* trigonal CsPdO6I in P312, #149: HSE06 hybrid DFT min. optical phonon freq. at Γ (imag. as negative) 49.87 1/cm
* cubic Zn6SnO8 in Fm-3m, #225: r2SCAN meta-GGA min. optical phonon freq. at Γ (imag. as negative) 60.93 1/cm, directionally averaged lattice thermal conductivity κ_L at room temperature 2.829 W/(m K), isotropic average of the lattice thermal conductivity tensor at room temperature in the absence of isotopic disorder 2.840 W/(m K)
* monoclinic LaFCl2 in C2/c, #15: DFT (PBEsol) min. optical phonon freq. at Γ (imag. as negative) 50.45 1/cm
* CsYCdCl6 in P312: PBE0-1/3 min. optical phonon freq. at Γ (imag. as negative) 41.58 1/cm
* WNiCuAl in F-43m: EAM (force field) min. optical phonon freq. at Γ (imag. as negative) 176.0 1/cm
* rhombohedral Nb3SeS5 in R3, #146: GFN1-xTB (tight binding) (remark: doubtful: it relaxed to a cell whose proportions differ from the given one's by over 8%) min. optical phonon freq. at Γ (imag. as negative) 35.06 1/cm
* triclinic KAgCdSeS in P-1, #2: r2SCAN meta-GGA min. optical phonon freq. at Γ (imag. as negative) 20.48 1/cm, mean electronic dielectric constant ε_∞ 4.690, isotropically averaged refractive index n(λ → ∞) 2.166
* monoclinic KCdClBr2 in P21/m, #11, same cell size and shape as RbCdClBr2: DFT (PBEsol) min. optical phonon freq. at Γ (imag. as negative) 38.63 1/cm, mean electronic dielectric constant ε_∞ 3.281, isotropically averaged refractive index n(λ → ∞) 1.811
* orthorhombic InSbSe3 in Cmc21, #36: r²SCAN+D3(BJ) min. optical phonon freq. at Γ (imag. as negative) 32.67 1/cm
* orthorhombic NaYSeTe in I212121, #24, under biaxial strain of +1.6% in the (001) plane: DFT (PBEsol) min. optical phonon freq. at Γ (imag. as negative) 46.38 1/cm, mean electronic dielectric constant ε_∞ 6.343, isotropically averaged refractive index n(λ → ∞) 2.518
* hexagonal SnGe in P-6m2, #187: DFT (PBEsol) min. optical phonon freq. at Γ (imag. as negative) 33.55 1/cm
* Ga3AlN3Sb in Cm, on the lattice of In3AlN3Sb: DFT (PBEsol) min. optical phonon freq. at Γ (imag. as negative) -79.13 1/cm